Calculated properties

NaLa2TlSe4 in P2/m by r2SCAN -> volume 30.8 Å³/atom
hexagonal Mn-Al compound MnAl₅ in P6̄2m, (101̄0) slab, thickness t = 4.0 Å by PET-OMat-S (machine-learned potential) -> surface energy 1.18 J/m2